HISS gives H interstitial in amorphous InGaZnO₄ (cooling rate 270 K/ps) (168-atom sample no. 6) (remark: a learned potential made the glass; the activation energy is too high, to judge by measurements) a long-range migration barrier from the deepest site (charge +1) of 1.55 eV. ωB97M-V//r²SCAN+rVV10 gives the reaction [C2F3O2]* + HfCl4 → Cl* + [C2F3O2]HfCl3 at a full inhibitor layer of CF3COOH (bound by CF3COOH + OH* → C2O2F3* + H2O; 3.4 per nm²) on amorphous SiO₂ with 4.1 OH per 100 Å² of surface (1.45 nm² cell) (remark: not checked against measurements; an unconfirmed saddle; one patch of a glass that a learned potential made; the slab has a lower form) a transition-state energy (relative to the separated reactants) of 0.51 eV and an activation barrier (from the adsorbed state) of 1.30 eV.